| compound | case | functional | remark | isotropic ²⁷Al hyperfine coupling a [MHz] | axial ²⁷Al hyperfine coupling b (A∥ = a + 2b) [MHz] |
|---|---|---|---|---|---|
| corundum (Al2O3) | C–vacancy defect pair (C(Al)–V(Al)), charge +1, spin 3/2, about C1 symmetry, nucleus: Al with 6 O at 1.83 to 1.98 Å, 1.87 Å from the atom with the most spin | r2SCAN on HSE06 geometries | a state with opposed spins is lower; the ground state is unsure; the isotropic part lacks core polarization | -7.99 | 0.30 |